Calculated properties

Compound, Case, Functional, Remark, Result
YF3(010), "reaction Y* + 3 F* + 3 H(Me2amd)(g) → Y vacancy + Y(Me2amd)3(g) + 3 HF(g) (Me2amd = N,N'-dimethylacetamidinate) at a top Y atom (originally bonded to 8 F), periodic surface cell, 1.66 nm² in area", ωB97M-V//r2SCAN+rVV10, r2SCAN+rVV10 missed its lab check on which materials etch, overall ΔE per removed atom 7.62 eV
"In-Ga-Zn oxide (amorphous, 2:3:1 metal atomic ratio)", "O atom (bonded to 2 In and 1 Ga; 2.94 Å from the defect) at interstitial H (charge -1; as a hydroxyl; nearest metals Ga at 2.3 Å, Ga at 2.4 Å, In at 2.7 Å, In at 2.8 Å and In at 3.0 Å)", LAK on r2SCAN geometries, "such values missed their lab check; a learned potential made the glass; metals trap two of the electrons, and in HSE06 such forms are almost never as stable as charge +1; includes a lasting rearrangement of the glass", nuclear quadrupole coupling constant C_Q of ¹⁷O -3.18 MHz